Within r2SCAN, SnSi3 (P3m1) (+2% biaxial strain in the (0001) plane) is found to have an E$_{strain}$ of 10.53 meV atom⁻¹ and a mean in-plane stress (negative in compression) of 3.458 GPa.

Within PET-OMat-S (machine-learned potential), trigonal silicon carbide (No. 156) (-0.75% biaxial strain parallel to (0001)) is found to have an E$_{strain}$ of 2.010 meV atom⁻¹ and a mean in-plane stress (negative in compression) of -4.096 GPa.

Within PET-OMat-S (machine-learned potential), 3R-calcium disilicide (No. 166) ([11$\bar{2}$0] axis strained uniaxially by -1.2%) is found to have an E$_{strain}$ of 1.112 meV atom⁻¹ and a uniaxial stress σ (positive in tension) of -1.371 GPa.

rock-salt LiCl (Fm-3m) (-1.5% biaxial strain in the (110) plane) was studied in PBEsol, where its E$_{strain}$ equals 2.053 meV atom⁻¹ and its mean in-plane stress (negative in compression) equals -1.211 GPa.

Within PET-MAD-S 1.6 (machine-learned potential), NiAs-type SnAu (-0.8% biaxial strain parallel to (11$\bar{2}$0)) is found to have an E$_{strain}$ of 0.818 meV atom⁻¹ and a mean in-plane stress (negative in compression) of -0.785 GPa.

trigonal ZnBeS$_{2}$ (No. 156) ([0001] axis strained uniaxially by +1%) was studied in PET-OMAD-S (machine-learned potential), where its E$_{strain}$ equals 0.915 meV atom⁻¹ and its uniaxial stress σ (positive in tension) equals 1.716 GPa.

GaAlN2 (P4/mmm) (+1.5% uniaxial strain along [110], other dimensions held) was studied in revPBE+D3(BJ), where its E$_{strain}$ equals 2.475 meV atom⁻¹ and its uniaxial stress σ (positive in tension) equals 5.805 GPa.

B1 lutetium monosulfide (+1.5% biaxial strain parallel to (001)) was studied in PET-OMat-S (machine-learned potential), where its E$_{strain}$ equals 6.081 meV atom⁻¹ and its mean in-plane stress (negative in compression) equals 3.218 GPa.